compound; system; functional; remark; LDOS at E_F (cation plane 1) [per eV per cation]; LDOS at E_F (cation plane 2) [per eV per cation]; LDOS at E_F (cation plane 3) [per eV per cation]; LDOS at E_F (cation plane 4) [per eV per cation]; LDOS at E_F (cation plane 5) [per eV per cation]; LDOS at E_F (cation plane 6) [per eV per cation]
a shorted capacitor of polar (Pca21) Hf0.5Zr0.5O2 (111) between Ir(111) electrodes; 6 cation planes thick, ordered alloy, fcc Ir strained to fit the film, abrupt single-domain model, polarization counted from cubic fluorite, polarized from bottom to top, with one O vacancy just under cation plane 6 from the bottom (by its place in the cubic fluorite), on a site that is fourfold in the bulk, one per 45 Å², neutral cell, planes counted from the interface that the polarization points away from; r2SCAN+rVV10; not checked against measurements; 0.058; 0.0036; 0.00022; 0.00024; 0.0048; 0.089